PET-OMAD-S (machine-learned potential) gives ordered Mg0.25Cd0.75O (space group #215) an atomic volume of 15.0 Å^3/atom.
N12-SX gives Sc3As2S (space group Immm) (-3% biaxial strain in the (100) plane) (remark: doubtful: the average over energy may be far from the value at the Fermi level itself, and can even change the other way) a density of states within about 0.2 eV of the Fermi energy of 0.208 states/eV per atom.